RPBE on r²SCAN+rVV10 geometries predicts that a polar o-phase (Pca21) Hf0.5Zr0.5O2(001) capacitor with VO2-terminated SrVO3(001) top and bottom electrodes shorted together (8 cation planes thick, ordered alloy, cubic perovskite SrVO3 strained to fit the film, abrupt single-domain model, polarization counted from cubic fluorite) (remark: the same calculation in HSE06 missed its lab check; the electrode is strained by up to 6.8%; an electrode reconstructed; sensitive to spin) has a hole barrier (interface that the polarization points toward) of 1.51 eV. DFT (PBEsol) predicts that the band of the skeletal bend at CH bonded to two C and Hf (the lower in wavenumber of 2 such; 2 modes per cell) at the reacting site before the step O-Hf(C5H5)(NMe2)(OH)* + H2O → O-Hf(C5H5)(OH)2* + HNMe2 (earlier: HfCp(NMe2)3 binds at O-H and loses NMe2 as HNMe2, then H2O replaces the grafted group's NMe2 with OH, releasing HNMe2) on α-cristobalite SiO2(101) surface with 4.9 single silanol groups per nm² (A_cell = 1.6 nm²) (remark: not checked against measurements) has an infrared intensity (per cell, field normal to the surface) of 1.7 km/mol. PBE0-D3(BJ)/SMD//B3LYP-D4 predicts that the aqueous cleavage of the Ti-O bond of Ti(OH)3-OSi(OH)3 (a cluster model of a silicate of Ti) by H3PO4 (3 further explicit waters, etchant at 1 mol/L, a path on which the metal first binds the new group) (remark: this method missed its lab check; includes the metal's uptake of water; the metal may hold too few waters; forms with a further bridge, which can be much lower, were left out) has a Gibbs energy of the third intermediate relative to the separated reactants (with the bond whole and a new group other than water on the metal, 25 °C) of -5.8 kJ/mol, a Gibbs energy of the fourth transition state relative to the separated reactants (Ti-O breaks, 25 °C) of 7.6 kJ/mol and a Gibbs energy of the product complex relative to the separated reactants (25 °C) of -14.1 kJ/mol. scalar-relativistic ωB97M-V gives a free pair of neutral rhenium and iridium atoms (ΔE = E_pair − ΣE_atom, lowest electronic state identified) (remark: not checked against measurements) an interaction energy (1 Å apart) of 293.8 eV. r²SCAN+rVV10 gives 2L WSi2N4 (parallel, AbBcBbA BcCaCcB) (+2% in-plane biaxial strain, sites labeled bottom to top, uppercase for anions and lowercase for cations) (remark: not checked against measurements) an interlayer spacing between the facing atomic planes of 2.989 Å, an electrostatic potential step (vacuum above minus below) of 165.2 mV, an interlayer shear mode of rigid layers of 16.5 cm-1, an interlayer breathing mode of rigid layers of 28.6 cm-1, a mean electrostatic potential at the upper layer's atoms minus the lower's of 161.2 mV and an electron transfer from the lower layer to the upper of -3.38 ×10¹² cm⁻². PBE0-D3(BJ)/SMD//B3LYP-D4 with no outer waters predicts that the aqueous conversion of [Ce(C6H15NO3)(H2O)5]³⁺ (capped square antiprismatic, doublet, ligand bound by 3 alcohol OH and 1 amine N, protonated at coordinated alcohol O ×3) to [Ce(C6H15NO3)(H2O)4]³⁺ (dodecahedral, doublet, ligand bound by 3 alcohol OH and 1 amine N, protonated at coordinated alcohol O ×3) (balanced by liquid water; ligand, in any protonation state: triethanolamine) (remark: not checked against measurements) has a standard Gibbs energy change at 25 °C of -5.0 kJ/mol. ωB97M-V//r²SCAN+rVV10 gives the reaction Zr* + 4 F* + N2H4(g) → Zr vacancy + ZrF4(N2H4)(g) at a top Zr atom (originally bonded to 6 F) on β-ZrF4(100) (1.54 nm² cell) (remark: not checked against measurements) an overall reaction energy per atom removed of 2.41 eV. HSE06-D3(BJ)//r²SCAN+rVV10 predicts that the etch step *Al + *OH + HF(g) → *Al-F + H2O(g) (HF turning OH into H2O; once the site has reacted with 1 HF) on adsorbate-free α-Al2O3(1-102) (1.22 nm² slab model) has a lowest unoccupied level of the slab (after the step, with any gaseous product gone, relative to vacuum) of -3.17 eV. LAK on r²SCAN geometries gives an In atom (bonded to 6 O; to 5 O without the defect; 3.19 Å from the defect) at interstitial H (charge -1; as a hydroxyl; nearest metals Zn at 2.4 Å, Zn at 2.4 Å, Zn at 2.6 Å, Zn at 2.8 Å and In at 2.9 Å) in amorphous indium zinc oxide with an atomic In:Zn ratio of 1:5 (remark: such values missed their lab check, which had only other elements; a learned potential made the glass; it may ionize in a larger cell; metals trap two of the electrons, and in HSE06 such forms are almost never as stable as charge +1; the sign means little, as η is near 1) a quadrupole coupling C_Q of ¹¹⁵In of -293 MHz. r²SCAN with HSE06 band edges predicts that In-site Pt in InAl3As4 (P-43m) (ordered phase of the alloy) (remark: spin-orbit coupling matters here, and is left out; less sure for a partly filled d or f shell; a charge may not be stable) has a transition level above valence band (+2/+1) of 0.10 eV, a transition level below conduction band (+2/+1) of 2.05 eV, a transition level above valence band (-2/-3) of 2.08 eV and a transition level below conduction band (-2/-3) of 0.07 eV. DFT-LDA predicts that Ba-doped SrTiO3 perovskite (4 Ba replacing Sr per 8 f.u.) (one quasi-random cell, (111) film clamped to the lattice of SrRuO3, space group Cc, pseudocubic axes a ≤ b ≤ c) (remark: not checked against measurements; for one orientation of the dopants; the cell is polar, so this may be a frozen ferroelectric's response; omits the quantum motion that keeps real SrTiO3 non-polar; includes local shifts around the defects) has an ionic polarization from formal charges of 8.7 μC/cm². r²SCAN+rVV10 gives the polar Pca2₁ phase of Hf0.5Zr0.5O2 with 12.5 cat.% Y and 6.25 cat.% Mo (fully relaxed Hf13Zr13Y4Mo2O64 supercell, one special quasi-random structure) an effective coordination number of Y of 6.7, a mean bond length of Y of 2.264 Å, an effective coordination number of Hf of 6.6, a mean bond length of Hf of 2.130 Å, an effective coordination number of Zr of 6.5 and a mean bond length of Zr of 2.141 Å. HSE06 ΔSCF on r²SCAN geometries predicts that Y-site Ge complexed with an interstitial H atom in cubic Y2O3 (charge +2, on the Y site with 6 O at 2.25 to 2.33 Å, atom: Y with 6 O at 2.22 to 2.42 Å and 1 H at 2.33 Å, 2.3 Å from the defect) (remark: such values missed their lab check, which had only other elements) has a core-level Y 3d binding-energy shift (relative to the same site in the perfect crystal) of 0.75 eV and a core-level Y 3d binding-energy shift (relative to the mean over Y's sites in the perfect crystal) of 0.72 eV. HSE06 hybrid DFT predicts that a C-on-Si antisite complexed with Si-site Mg in 4H-SiC (P63mc) (4H polytype, charge -1, spin 1/2, on the quasi-cubic site of Si and the quasi-cubic site of Si, about C1 symmetry, nucleus: Si with 4 C at 1.86 to 1.93 Å, 1.93 Å from the atom with the most spin, mean of 2 alike) (remark: the isotropic part lacks core polarization) has an isotropic ²⁹Si hyperfine coupling a of 28.3 MHz and an axial ²⁹Si hyperfine coupling b (A∥ = a + 2b) of 0.70 MHz. RPBE on r²SCAN geometries gives Ti-site Ge in Ti5Si3 (P63/mcm) (most stable of the symmetry-inequivalent sites) (remark: not checked against measurements) a solution energy (against bulk Ge and bulk Ti) of 2.09 eV. RPBE gives W replacing Cu at the Σ5 [001](210) symmetrical tilt boundary of fcc Cu (W boundary coverage Γ = 1/(0.14 nm²), extension normal to the boundary at 0 K with the in-plane lattice clamped, bicrystal with 30 sites, least width 3.6 Å and 12 Å between adjacent boundaries) (remark: not checked against measurements; usually a few % past an instability) an ideal tensile strength (the highest normal stress) of 16.6 GPa.